amorphous SiO2 on amorphous InGaZnO4, O atom (bonded to 1 H at 1.02 Å and 2 Ga at 1.86 to 2.02 Å; bonded to the added H; 4.2 Å into the amorphous InGaZnO4 from the interface) at a Ga vacancy with added H (charge -2; 3.0 Å into the amorphous InGaZnO4 from the interface) in a stack | PBEsol ΔSCF on HSE06 geometries (remark: atoms' shifts narrowly missed their lab check; one small model of the interface; includes a wider rearrangement of the stack) | core-level O 1s binding-energy shift (relative to the mean line inside the amorphous InGaZnO4 without the defect): 0.73 eV | initial-state part of the O 1s shift (relative to the mean line inside the amorphous InGaZnO4 without the defect): -0.01 eV | final-state (screening) part of the O 1s shift (relative to the mean line inside the amorphous InGaZnO4 without the defect): 0.74 eV
low-density non-crystalline InGaZnO₄ (mass density 4.75 g/cm³), O atom (neighbours Ga at 1.85 Å (which has 3 O), Ga at 1.90 Å (4 O), Zn at 2.07 Å (4 O); 3.34 Å from the defect) at an O vacancy holding one H (charge 0; as H on metal; the missing O was bonded to 2 In, 1 Ga and 1 Zn; nearest metals In at 1.9 Å, In at 2.5 Å, Zn at 2.6 Å, Ga at 2.9 Å and Zn at 3.4 Å) | HSE06 on r2SCAN geometries (remark: not checked against measurements; a learned potential made the glass; it may ionize in a larger cell; this form is never the stable one in HSE06) | isotropic ¹⁷O hyperfine coupling: -98.0 MHz | principal ¹⁷O hyperfine value (smallest in size): -88.0 MHz | principal ¹⁷O hyperfine value (middle in size): -89.0 MHz | principal ¹⁷O hyperfine value (largest in size): -118 MHz
SiCl₃I(ads) on Mo₅Si₃(110) with Si termination | rev-vdW-DF2 (remark: this method missed its lab check) | adsorption energy (negative if bound): -0.64 eV | formation energy (against HCl(g), SiH4(g), HI(g) and H2(g)): -3.64 eV
a regular Si-Si bond with added H and NH2 near the interface of nitrided SiO2 on Si(001), 1.2 Å into the Si from interface 1 | hybrid DFT (HSE06) (remark: one site in one model; a lower structure may be missing; not checked against measurements) | binding energy (positive if bound) relative to a free H atom and a free NH2 radical (charge 0 before and after): 4.60 eV | binding energy (positive if bound) relative to a free H atom and a free NH2 radical (Fermi level at the VBM of Si): 4.60 eV | binding energy (positive if bound) relative to a free H atom and a free NH2 radical (Fermi level at mid-gap of Si): 4.60 eV | binding energy (positive if bound) relative to a free H atom and a free NH2 radical (Fermi level at the CBM of Si): 4.60 eV